{"compound": "HCl* → Cl* + H* on Cl-precovered Mo(110) (5.3 Cl atoms/nm²)", "system": "cell cross-section 1.12 nm^2", "method": "rev-vdW-DF2", "remark": "this method missed its lab check on clean surfaces' barriers; an adsorbed state may be short-lived; the saddle is mainly another motion than the bond's breaking", "Ea from the adsorbed reactant [eV]": 0.19}
{"compound": "InGaZnO4 in a low-density amorphous state at 5.53 g/cm³", "system": "O atom (neighbours Ga at 1.87 Å (which has 4 O), Ga at 1.91 Å (3 O), In at 2.12 Å (5 O); 3.0 Å from the defect) at an O vacancy (charge 0; the missing O was bonded to 1 In, 1 Ga and 1 Zn; nearest metals Ga at 1.5 Å, Zn at 1.7 Å, In at 2.1 Å, Ga at 2.8 Å and Ga at 3.3 Å)", "method": "r2SCAN with a full core hole", "remark": "such values missed their lab check; a learned potential made the glass", "O K-edge absorption onset shift relative to the same atom without the defect [eV]": -0.47, "O K-edge absorption centroid shift relative to the same atom without the defect [eV]": 0.01}
{"compound": "outward migration of fluorine at Rh(111)", "system": "1.8 F atoms/nm², from its most stable site 2.15 to 4.3 Å deep to that on the surface", "method": "rev-vdW-DF2 + harmonic transition-state theory", "remark": "not checked against measurements; metastable, as a structure with a displaced host atom lies lower; a lower minimum on the inner side makes the barrier from there higher; the saddle leads to a state with a displaced host atom", "log₁₀(k/s⁻¹) at 200 °C": -4.1, "log₁₀(k/s⁻¹) at 300 °C": -1.1, "log₁₀(k/s⁻¹) at 400 °C": 1.0}
{"compound": "amorphous In-Ga oxide (In:Ga = 1:2)", "system": "Ga atom (bonded to 4 O; 2.10 Å from the defect) at an O vacancy (charge +2; the missing O was bonded to 4 Ga; nearest metals Ga at 2.1 Å, Ga at 2.1 Å, Ga at 2.1 Å, Ga at 2.2 Å and Ga at 3.3 Å)", "method": "r2SCAN meta-GGA", "remark": "such values missed their lab check; a learned potential made the glass; the sign means little, as η is near 1", "gallium-71 quadrupolar coupling C_Q [MHz]": 37.9, "asymmetry parameter η of the electric field gradient tensor": 0.91}
{"compound": "bare cubic TaN(100), distorted", "system": "Mo atom (bonded to 2 O and 2 Cl, and to N of the surface) of intact adsorbed MoO2Cl2, coverage 0.65 per nm²", "method": "RPBE ΔSCF on r2SCAN+rVV10 geometries", "remark": "not checked against measurements; the thin slab distorts; the surface is metastable, as it has a lower form; the slab is probably too thin, so it may be 0.4 eV off; less sure for a transition metal in a compound", "Mo 3d5/2 core-level shift relative to Mo bonded to 2 O and 2 Cl in gas-phase MoO2Cl2 after adding the work function of the adsorbate-free surface [eV]": -7.38}
{"compound": "AlMe3 adsorbed on InP(100)-(2×2), ending in P dimers with one H each", "system": "coverage 0.72 per nm², reacted: split into AlC2H6 (on P) and CH3 (on P), 1 Al-C bond opened", "method": "HSE06-D3//r2SCAN+rVV10", "remark": "not checked against measurements; counts from the monomer, though the vapour can be largely dimers; other products may be lower", "ΔE_ads, reactive, from the gas phase (exothermic < 0) [eV]": -2.38}
{"compound": "monoclinic (P21/c) Hf0.5Zr0.5O2 with Ce on 12.5% of the cation sites", "system": "stress-free, one quasi-random Hf14Zr14Ce4O64 cell", "method": "r2SCAN meta-GGA", "⟨ε^S⟩, static relative permittivity": 20.7, "lowest eigenvalue of the clamped static dielectric tensor": 17.8, "middle eigenvalue of the static dielectric tensor at fixed strain": 21.2, "greatest principal value of the static relative permittivity tensor at zero strain change": 23.3}
{"compound": "Co substituting for Ru at the Σ3 (112)[1-10] symmetric tilt grain boundary in CsCl-type RuAl", "system": "1.15 solute atoms per nm²", "method": "r2SCAN meta-GGA", "smallest distance between an cobalt atom and any ruthenium atom [Å]": 2.47, "smallest distance between an cobalt atom and any aluminum atom [Å]": 2.55, "net Bader charge of the Co solute atom [e]": -0.39, "grain boundary expansion relative to the clean boundary, measured along the boundary normal [Å]": -0.01}
{"compound": "4H-SiC(000-1) with hydrogen surface termination", "system": "reaction SiH3(g) + H* → SiH4(g) (abstraction by a radical) at a surface C atom, slab area 0.98 nm² per cell", "method": "HSE06-D3(BJ)//r2SCAN+rVV10 with a ωB97M-V cluster correction", "remark": "not checked against measurements", "adsorption energy prior to reaction (negative values indicate binding) [eV]": -0.22, "energy of reaction ΔEr (reactants and products both separated) [eV]": 0.41, "net energy change for adsorption plus surface reaction, starting from separated reactants and excluding product desorption [eV]": 0.22, "volatile by-product desorption energy [eV]": 0.19}
{"compound": "(21-30) 180° domain wall in wurtzite MgS", "system": "IDB* structure, kink-kink separation 2.5 cells, kink-mediated wall motion using the existing kinks, ε_biax = +3% (⊥ polar axis)", "method": "r2SCAN+rVV10", "remark": "not checked against measurements", "areal energy density of the domain wall [mJ/m²]": 76.3, "domain-wall sideways-motion barrier per unit area (entire wall advancing one step) [mJ/m²]": 43.7, "activationless field for motion of the whole domain wall at 0 K [MV/cm]": 14, "polarization change across the domain wall [μC cm⁻²]": 94.7}
{"compound": "SeCl2⁺ + Cl + 2e⁻ channel in electron ionization of gaseous SeCl3", "method": "PBE0-D3(BJ)//ωB97X-D3(BJ)", "remark": "not checked against measurements", "minimum energy thermochemically required for the reaction at 0 K [eV]": 10.42}
{"compound": "porous organosilicate glass (SiCOH) with two methyl groups to three Si (modelled as Si27C18O45H54)", "system": "reaction Si-O + H2 → Si-H + H-O of one molecule with one Si-O bond, at one 1.64 Å bond picked for a low transition state and for a low product, with the attacked Si bonded to 3 O and 1 C, and the leaving O to 2 Si at an angle of 128° to the bond", "method": "r2SCAN+rVV10", "remark": "the glass is a bond-switching model", "zero-point contribution to the precursor-state energy (referenced to the gas-phase molecule and pristine glass) [eV]": 0.09, "ZPE of the transition state minus that of the free gas and the empty glass [eV]": 0.11, "ZPE correction to ΔE_rxn (relative to the separated gas molecule and glass) [eV]": 0.23}